* Mo0.75W0.25Te2 on MoSe2: r2SCAN+rVV10 binding energy per unit area 17.3 meV Å⁻², vdW gap width 3.70 Å, interface dipole -0.0726 eV
* monolayer In2Se3-oct stacked on monolayer InSe: r2SCAN+rVV10 binding energy per unit area 12.0 meV Å⁻², vdW gap width 3.52 Å, interface dipole 0.123 eV
* monolayer PtO2 stacked on monolayer PtSe2: r2SCAN+rVV10 binding energy per unit area 16.8 meV Å⁻², vdW gap width 2.99 Å, interface dipole 0.261 eV
* monolayer WTeSe stacked on monolayer WSeS: r2SCAN+rVV10 binding energy per unit area 17.6 meV Å⁻², vdW gap width 3.45 Å, interface dipole -0.0302 eV
* monolayer ZnPS3 stacked on monolayer BiOI: r2SCAN+rVV10 binding energy per unit area 12.3 meV Å⁻², vdW gap width 3.62 Å, interface dipole -0.0225 eV
* monolayer SnS2 stacked on monolayer MoTe2: r2SCAN+rVV10 (remark: unreliable, as it has next to no gap) binding energy per unit area 14.6 meV Å⁻², vdW gap width 3.65 Å, interface dipole 0.0528 eV
* monolayer WSeS stacked on monolayer MoS2: r2SCAN+rVV10 binding energy per unit area 17.7 meV Å⁻², vdW gap width 3.39 Å, interface dipole -0.0195 eV
* ZrS3 on SiH: r2SCAN+rVV10 binding energy per unit area 9.88 meV Å⁻², vdW gap width 2.63 Å, interface dipole -0.0307 eV
* ZrS2 on PtTeS: r2SCAN+rVV10 binding energy per unit area 14.4 meV Å⁻², vdW gap width 3.22 Å, interface dipole -0.0375 eV
* monolayer WTe2 stacked on monolayer MoTe2: r2SCAN+rVV10 binding energy per unit area 17.1 meV Å⁻², vdW gap width 3.90 Å, interface dipole -0.0478 eV
* monolayer ZrSSe stacked on monolayer PdS2: r2SCAN+rVV10 binding energy per unit area 15.1 meV Å⁻², vdW gap width 3.23 Å, interface dipole 0.114 eV
* monolayer ZrSe3 stacked on monolayer BiOI: r2SCAN+rVV10 binding energy per unit area 13.4 meV Å⁻², vdW gap width 3.69 Å, interface dipole 0.0331 eV